Simulation summary

We ran r2SCAN molecular dynamics on the N primary knock-on atom (PKA) in BN in F-43m (bonded to 4 B, 184-atom cell at 0 K, kicked along [-0.08 -1 -0.75], 33° from pointing at a bonded neighbour, on a line that passes 0.4 Å from the N atom 2.5 Å ahead, one trajectory after a recoil of 32.6 eV) and found that its number of boron vacancies remaining is 0.00, its number of nitrogen vacancies remaining is 1, its final N$_{int}$ + N$_{off}$-site + N$_{antisite}$ is 2, its number of same-species replacements is 0.00 and its final PKA displacement is 2.2 angstrom.